{"formula": "SrPd₄Ga₂", "sg": "#136", "xc": "r²SCAN", "magnitude of the Pd quadrupole coupling constant [MHz]": 78.5, "highest ν_NQR(Pd) [MHz]": 22.9, "EFG Vzz (Ga) [×10²¹ V/m²]": 7.67, "asymmetry parameter of the electric field gradient at Ga": 0.10, "magnitude of the Ga quadrupole coupling constant [MHz]": 31.7, "highest ν_NQR(Ga) [MHz]": 15.9}
{"formula": "Cu₃SbSe₃", "sg": "#62", "xc": "r²SCAN", "bulk elastic modulus [GPa]": 58}
{"formula": "FrK₂Sc(PO₄)₂", "sg": "#164", "xc": "r²SCAN shifted to the HSE06 gap", "ordinary-ray index of refraction at a wavelength of 589 nm": 1.69, "refractive index n in the crystallographic c direction at λ = 589 nm": 1.68}
{"formula": "CuAg2Zn4", "sg": "C2/m", "xc": "r²SCAN", "Cu 3d PDOS per atom integrated over occupied states": 9.8, "occupied Cu 3d band centre relative to EF [eV]": -3.19, "Ag 4d PDOS per atom integrated over occupied states": 9.9, "occupied Ag 4d band centre relative to EF [eV]": -5.26, "Zn 3d PDOS per atom integrated over occupied states": 10, "occupied Zn 3d band centre relative to EF [eV]": -7.79}
{"formula": "K2PbHfTe4", "sg": "P2/m", "xc": "r²SCAN shifted to the HSE06 gap+SOC", "refractive index n for 589 nm light polarised almost normal to the a–b plane": 3.01, "n (E ∥ b, λ = 589 nm)": 3.62, "real part of the refractive index at 589 nm with the electric field 3° off the a axis": 5.40}
{"formula": "BaLaMg₂Sn₂", "sg": "#164", "xc": "r²SCAN", "Sn 5s PDOS per atom integrated over occupied states": 1.6, "occupied Sn 5s band centre relative to EF [eV]": -7.60, "Sn 5p PDOS per atom integrated over occupied states": 3.9, "occupied Sn 5p band centre relative to EF [eV]": -2.15}
{"formula": "GdRu₂Si₂", "sg": "#139", "xc": "r²SCAN", "5d-projected local density of states at the Fermi level per eV per gadolinium atom": 0.58, "4f-projected local density of states at the Fermi level per eV per gadolinium atom": 0.028, "4d-projected local density of states at the Fermi level per eV per ruthenium atom": 0.52, "3p-projected local density of states at the Fermi level per eV per silicon atom": 0.19}
{"formula": "NH4At2", "sg": "P42/nmc", "xc": "r²SCAN+rVV10", "average volume per atom [Å³ per atom]": 21.6}
{"formula": "Sc₅CoGa₂", "sg": "#55", "xc": "r²SCAN", "remark": "metallic, and in good metals electrons carry most of the heat", "Pugh's ratio B/G": 1.80, "compressional wave velocity [km/s]": 5.47, "transverse sound velocity [km/s]": 3.09, "mean sound velocity vm [km/s]": 3.44, "Debye temp. [K]": 380, "minimal lattice thermal conductivity (k_min) [W m⁻¹ K⁻¹]": 0.90}
{"formula": "CsTlGeTe₃", "sg": "#2", "xc": "r²SCAN+rVV10", "EFG Vzz (Cs) [×10²¹ V/m²]": 4.50, "asymmetry parameter of the electric field gradient at Cs": 0.28, "magnitude of the Cs quadrupole coupling constant [MHz]": 0.373, "highest ν_NQR(Cs) [MHz]": 0.079, "EFG Vzz (Tl) [×10²¹ V/m²]": -9.38, "asymmetry parameter of the electric field gradient at Tl": 0.76}
{"formula": "KEuHgSb", "sg": "#216", "xc": "r²SCAN+rVV10", "net magnetic moment μ [μB per atom]": 1.75}
{"formula": "BaPd₃Si₂", "sg": "#12", "xc": "r²SCAN", "Bader partial charge averaged over Ba sites [e]": 1.23, "Bader partial charge averaged over Pd sites [e]": -0.60, "Bader partial charge averaged over Si sites [e]": 0.28}